DFT results

| Compound | Symmetry | Functional | Remark | ΔE_mix vs. Fm3̄m NaH and Fm3̄m KH [meV atom⁻¹] |
|---|---|---|---|---|
| K₃NaH₄ | Pm3̄m, No. 221 | MS2 | doubtful: it includes the strain energy of another functional's geometry | 39.57 |